When an O atom (bonded to 1 Ga and 2 Zn; 3.90 Å from the defect) at an O vacancy (charge +2; the missing O was bonded to 1 In and 3 Zn; nearest metals In at 2.2 Å, Zn at 2.3 Å, Zn at 2.4 Å, Zn at 2.5 Å and Ga at 3.6 Å) in amorphous InGaZnO4 of low density (5.24 g/cm³) is calculated with LAK on r²SCAN geometries (remark: such values missed their lab check; a learned potential made the glass; includes a lasting rearrangement of the glass), the quadrupole coupling C_Q of ¹⁷O is 3.90 MHz.

We ran HSE06 on r²SCAN geometries on an O atom (bonded to 4 Zn; 3.51 Å from the defect) at interstitial H (charge -1; as a hydroxyl; nearest metals Zn at 2.4 Å, Zn at 2.4 Å, Zn at 2.4 Å, Ga at 2.9 Å and Zn at 2.9 Å) in gallium zinc oxide (amorphous, 1 Ga per 5 Zn) (remark: such values missed their lab check; a learned potential made the glass; metals trap two of the electrons, and in HSE06 such forms are almost never as stable as charge +1) and found that its quadrupole coupling C_Q of ¹⁷O is -0.92 MHz.

We ran LAK on r²SCAN geometries on an O atom (bonded to 2 In and 1 Ga; 3.04 Å from the defect) at interstitial H (charge +1; as a hydroxyl; nearest metals In at 2.5 Å, In at 2.6 Å, In at 2.8 Å, In at 2.9 Å and In at 2.9 Å) in amorphous In-Ga-Zn-O (In:Ga:Zn = 10:1:1) (remark: such values missed their lab check; a learned potential made the glass; the structure isn't a minimum in HSE06; includes a lasting rearrangement of the glass) and found that its quadrupole coupling C_Q of ¹⁷O is 3.37 MHz.

When an O atom (bonded to 3 In at 2.04 to 2.09 Å) in amorphous In-Ga-Zn oxide (In:Ga:Zn = 2:1:1) (defect-free, quenched sample 3) is calculated with LAK on r²SCAN geometries (remark: such values missed their lab check; a learned potential made the glass), the quadrupole coupling C_Q of ¹⁷O is 5.55 MHz.